Computed values

Q: What does r2SCAN give for an In atom (neighbours O at 2.03, 2.11, 2.14, 2.20 and 2.22 Å; nearest metal In at 3.19 Å; 4.32 Å from the defect) at an O vacancy holding one H (charge 0; as H on metal; the missing O was bonded to 1 In, 1 Ga and 1 Zn; nearest metals Zn at 1.7 Å, In at 2.1 Å, Ga at 2.5 Å, Zn at 3.2 Å and Zn at 3.5 Å) in amorphous InGaZnO4 (cooled at 270 K/ps) (remark: a learned potential made the glass; this form is never the stable one in HSE06)?
A: The local s spin magnetization inside the PAW sphere is 0.002 electrons, the α minus β p-electron population in the atom's PAW sphere is 0.001 electrons and the local d spin magnetization in the PAW sphere is 0.001 electrons.